Calculated properties

crystal	symmetry	system	theory	remark	result
hexagonal Fe3UB2	No. 191	biaxially strained by +1.5% in the (0001) plane	CHGNet 0.3.0 (machine-learned potential)	without LO-TO splitting	top optical phonon 473 cm-1
trigonal AlRuKH6	No. 149	-	evGW0@PBEsol	-	computed band gap 3.60 eV
monoclinic TiCaP2O8	No. 12	biaxially strained by +2.4% in the (100) plane	PBEsol	-	volume 12.6 Å³/atom
cubic SnBa6O8	No. 225	-	HSE06	-	computed band gap 2.91 eV
NiMo	Pm-3m	-	r²SCAN	-	density of states within about 0.2 eV of the Fermi level 1.471 states/eV per atom; mean Fermi velocity 3.397 10⁵ m/s
MgScZn	P4/nmm	-	PET-OMat-S (machine-learned potential)	-	energy of formation -0.17 eV/atom
rhombohedral Ni3Co3Ir	No. 160	-	BEEF-vdW	-	density of states within about 0.2 eV of the Fermi level 1.317 states/eV per atom; spin polarisation near the Fermi level -58.23 %; largest spin moment on one atom 1.759 μB
rhombohedral PtCo3Mo3	No. 160	at 8 GPa	PBEsol	-	density of states within about 0.2 eV of the Fermi level 1.144 states/eV per atom; spin polarisation near the Fermi level -9.59 %; largest spin moment on one atom 1.004 μB
monoclinic Mo2NiSi2	No. 12	uniaxial strain ∥ [001]: +2%, transverse dimensions constant	r²SCAN	-	mean distance to the nearest neighbour 2.320 Å; shortest distance from Si to its first shell of neighbours 2.159 Å; longest distance from Si to its first shell of neighbours 2.782 Å
orthorhombic LaMgNO	No. 29	-	r²SCAN	-	energy of formation -2.23 eV/atom
hexagonal BBr3	No. 176	at 8 GPa	HSE06+D3	-	bulk modulus 44 GPa
tetragonal Zn2Co2La	No. 139	-	PBEsol	without LO-TO splitting	top optical phonon 291 cm-1
Ta5C4N	R-3m	-	PBEsol	-	volume 10.9 Å³/atom
tetragonal Al3Hf5	No. 140	-	GAM	-	density of states within about 0.4 eV of the Fermi level 0.993 states/eV per atom
orthorhombic PbGeO4	No. 65	-	SevenNet-0 (machine-learned potential)	-	volume 12.1 Å³/atom
Mn3Al2Ge	Cmmm	-	PET-OMat-S (machine-learned potential)	-	energy of formation -0.23 eV/atom